| formula | case | functional | remark | result |
|---|---|---|---|---|
| Al–ligand bond scission on Al-terminated Al3Ta(110) (Al(N(CH3)2)Cl2* → AlCl2* + N(CH3)2*) | - | rev-vdW-DF2 | this method missed its lab check | barrier height from the adsorbed reactant to the transition state 1.14 eV; transition-state level on the energy profile, with the gas-phase reactant as zero -1.60 eV |
| the reaction cyclo[C(CHCH3)CHCHCHCH]* → cyclo[C(CHCH2)CHCHCHCH]* + H* on Al-terminated RuAl(100) | - | rev-vdW-DF2 | this method missed its lab check | barrier height from the adsorbed reactant to the transition state 1.31 eV; transition-state level on the energy profile, with the gas-phase reactant as zero -1.33 eV |
| reaction Ir(acac)3* → Ir(CH3C(O)CC(CH3)O)(acac)2* + H* on Ir(111) precovered with 1.9 acac per nm² | 1.61 nm² cell, acac: acetylacetonate | rev-vdW-DF2 | this method missed its lab check on clean surfaces' barriers; the barrier may be too high, as the path starts above the reactants' lowest state | barrier height from the adsorbed reactant to the transition state 0.90 eV |
| reaction O2* → 2 O* on Ru(0001) precovered with 1.3 dmbd per nm² | 1.59 nm² cell, dmbd: 2,3-dimethylbutadiene | r²SCAN+rVV10//rev-vdW-DF2 | the same calculation in rev-vdW-DF2 missed its lab check on clean surfaces' barriers; an adsorbed state may be short-lived | barrier height from the adsorbed reactant to the transition state 0.07 eV |
| the reaction AlH(CH3)* → AlH* + CH3* on Al/Ir-terminated IrAl(110) | - | r²SCAN+rVV10//rev-vdW-DF2 | the same calculation in rev-vdW-DF2 missed its lab check; a bond is so stretched that an adsorbate may be little more than its pieces; the barrier may be far too high, as the path may not begin at the reactant's lowest pose; an earlier saddle may be higher | barrier height from the adsorbed reactant to the transition state 1.50 eV |
| MoO2Cl* → MoOCl* + O* on the Si-terminated Mo5Si3(110) surface | - | RPBE//rev-vdW-DF2 | the saddle has no imaginary mode on a rigid slab | barrier height from the adsorbed reactant to the transition state 0.12 eV |
| NH2NH* → NH2N* + H* on Cu(111) | - | RPBE//rev-vdW-DF2 | - | barrier height from the adsorbed reactant to the transition state 1.42 eV |
| reaction SiBr* → Br* + Si* on Mo/Si-terminated tetragonal MoSi2(110) | - | optB88-vdW//rev-vdW-DF2 | the same calculation in rev-vdW-DF2 missed its lab check | barrier height from the adsorbed reactant to the transition state 0.02 eV |